{"formula": "MgCu2InGaS5", "sg": "Cm, no. 8", "xc": "DFT-PBEsol", "remark": "doubtful: the gap is so narrow that the bands may be inverted", "hole conductivity effective mass (directional harmonic mean) [m_0]": 0.301}
{"formula": "ordered Sc2Hf0.5Zr0.5Co3", "sg": "I4/mmm, no. 139", "xc": "HSEsol", "magnetization M [μB per atom]": 0.22}
{"formula": "HfSn2Se4Te2", "sg": "C2/m, no. 12", "xc": "DFT (LDA)", "remark": "doubtful: it includes the strain energy of another functional's geometry", "mixing enthalpy with respect to C2/m Hf3Se4Te2 and C2/m Sn3Se4Te2 [meV per atom]": -4.212}
{"formula": "Ti2VMoN2", "sg": "Imm2, no. 44", "case": "-3% uniaxial strain along [001]", "xc": "DFT-HSE06", "electronic density of states near the Fermi level (within about 0.2 eV) [states/eV per atom]": 0.416, "elastic strain energy [meV per atom]": 6.768, "uniaxial tensile stress (negative in compression) [GPa]": -6.290}
{"formula": "CaAgSb", "sg": "F-43m, no. 216", "xc": "r2SCAN-L", "CBM effective mass [m_0]": 0.42}
{"formula": "Ge3Ga3Sb3SeS2", "sg": "P31m, no. 157", "xc": "HSE06+D3(BJ)", "CBM effective mass [m_0]": 0.16}
{"formula": "YPt3P", "sg": "I4mm", "xc": "optB88-vdW", "electronic density of states near the Fermi level (within about 0.2 eV) [states/eV per atom]": 0.398}
{"formula": "BaIn2H2", "sg": "P-3m1, no. 164", "xc": "DFT-HSE06", "frequency of the lowest Γ-point optical mode (negative values denote imaginary frequencies) [cm^-1]": 78.20}
{"formula": "TiPtPdZn", "sg": "I-4m2, no. 119", "xc": "DFT-PBEsol", "V/N [Å^3/atom]": 14.3}
{"formula": "Rh2AgIn", "sg": "P4/mmm", "xc": "DFT-HSE06", "electronic density of states near the Fermi level (within about 0.2 eV) [states/eV per atom]": 0.531, "average electron speed at the Fermi level [10⁵ m/s]": 6.119, "polycrystalline shear modulus in the Voigt-Reuss-Hill approximation [GPa]": 52.37, "Young's modulus (Voigt–Reuss–Hill average) [GPa]": 141.2, "C11 [GPa]": 187.7, "C12 [GPa]": 147.3}
{"formula": "Rb6OTe2", "sg": "P-3m1, no. 164", "xc": "SevenNet-l3i5 (machine-learned potential)", "remark": "without LO-TO splitting", "maximum zone-center phonon frequency (no LO-TO splitting) [cm^-1]": 228}
{"formula": "Ba2AuBi", "sg": "Fm-3m, no. 225", "xc": "DFT-r2SCAN", "V/N [Å^3/atom]": 36.4}